Calculated properties

[r2SCAN+rVV10] bare W(110), reaction MoO2Cl2 → MoOCl2* + O* at a full inhibitor layer of butanethiol (bound by BuSH → C4H9S* + ½ H2; 6.1 per nm²), less one molecule per cell,, 1.48 nm² cell (remark: the reference layer relaxed to a lower form): Bader charge of the reacting Mo atom at the transition state = 1.18 e, Bader charge of the reacting O atom at the transition state = -1.18 e
[r2SCAN+rVV10] pristine NiAl(110), reaction MoOCl4 → MoCl4* + O*, 0.92 nm² surface unit cell: Bader charge of the reacting Mo atom at the transition state = 1.47 e, Bader charge of the reacting O atom at the transition state = -1.56 e
[r2SCAN+rVV10] bare (110) face of molybdenum, reaction C2H5O* → C2H5* + O* at a full inhibitor layer of ethanol (bound by EtOH → C2H5O* + ½ H2; 5.9 per nm²), 1.54 nm² surface unit cell (remark: the reference surface relaxed to a lower form; the top and products are at different molecules of the layer): Bader charge of the reacting Mo atom at the transition state = 0.27 e, Bader charge of the reacting C atom at the transition state = 0.07 e, Bader charge of the reacting O atom at the transition state = -1.07 e
[r2SCAN+rVV10] hydroxylated m-ZrO2(-111) surface (bridging OH density 4.5 nm⁻²) with the adsorbed O-MoOF3* formed by O-H* + MoOF4 → O-MoOF3* + HF, reaction MoOF3* + H2 → MoHF3(OH)*, 1.33 nm² surface unit cell: Bader charge of the reacting Mo atom at the transition state = 2.74 e, Bader charge of the reacting O atom at the transition state = -0.88 e
[r2SCAN+rVV10] bare cubic-phase TaN(100) with a distortion, reaction MoCl5 → MoCl4* + Cl* at a full inhibitor layer of bis(dimethylamino)dimethylsilane (bound by SiMe2(NMe2)2 → SiC4H12N* + C2H6N*; 1.3 per nm²), 1.54 nm² surface unit cell (remark: its electronic state is in doubt; the ideal slab's distortion is peculiar to this cell): Bader charge of the reacting Mo atom at the transition state = 1.21 e, Bader charge of the reacting Cl atom at the transition state = -0.68 e
[r2SCAN+rVV10] bare Cu(111), reaction MoO2(acac)2 → MoO(acac)2* + O* (MoO2(acac)2 = bis(acetylacetonato)dioxomolybdenum), 1.48 nm² cell: Bader charge of the reacting Mo atom at the transition state = 2.11 e, Bader charge of the reacting O atom at the transition state = -1.03 e
[r2SCAN+rVV10] bare Ir(111), reaction MoF6 → MoF5* + F*, 1.02 nm² cell (remark: the saddle may be that of another motion): Bader charge of the reacting Mo atom at the transition state = 2.50 e, Bader charge of the reacting F atom at the transition state = -0.59 e